Computed values

Formula, Space group, Case, Method, Result
europium tin fluoride (EuSnF7), P21, at 300 K, r²SCAN, lattice thermal conductivity κL 0.93 W/(m·K); lattice thermal conductivity κl in the absence of isotopic disorder 0.93 W/(m·K); phonon thermal conductivity for a grain size of 100 nm 0.91 W/(m·K); phonon thermal diffusivity Dph 0.41 mm²/s; isochoric heat capacity per unit volume 2.27 MJ/(m³ K); mode-heat-capacity-weighted average anharmonic linewidth as a percentage of frequency 7.2
In2SiTe, I-42d, -, r²SCAN+rVV10, u_rms of In along c at 298 K 0.125 Å; u_rms of In perpendicular to c at 298 K 0.127 Å; u_rms of Si along c at 298 K 0.112 Å; u_rms of Si perpendicular to c at 298 K 0.118 Å; u_rms of Te along c at 298 K 0.115 Å; u_rms of Te perpendicular to c at 298 K 0.113 Å